cubic tin carbide (Fm-3m, #225) was studied in PBEsol, where its density of states within about 0.2 eV of the Fermi level equals 0.420 states/eV per atom, its mean Fermi velocity equals 6.662 10⁵ m/s, its shear modulus (Hill average) equals 105.8 GPa, its Young's modulus (Hill average) equals 256.6 GPa, its elastic constant C11 equals 266.6 GPa and its elastic constant C12 equals 89.88 GPa. Within LDA, orthorhombic LaNiIn₂ (Cmmm, #65) (strained +1.5% in shear between [001] and [100]) is found to have a density of states within about 0.2 eV of the Fermi level of 0.706 states/eV per atom.